Calculated properties

Within ωB97M-V//ωB97X-D3(BJ), gaseous Ru(CH3O)Cl3 (remark: a ground state's spin is unsure) is found to have a ΔE(singlet → triplet) of 21.7 kJ mol⁻¹ and an energy of the quintet relative to the singlet of 30.2 kJ/mol.